## monoclinic ZrO2 (P21/c), Ga on Zr's site next to Hf on Zr's site, charge 0, spin 1/2, about C1 symmetry, nucleus: Zr with 7 O at 2.03 to 2.28 Å, 2.28 Å from the atom with the most spin
r2SCAN on HSE06 geometries results
remark: a lower, rearranged state exists; the sign means little, as η is near 1
C_Q(⁹¹Zr): -25.3 MHz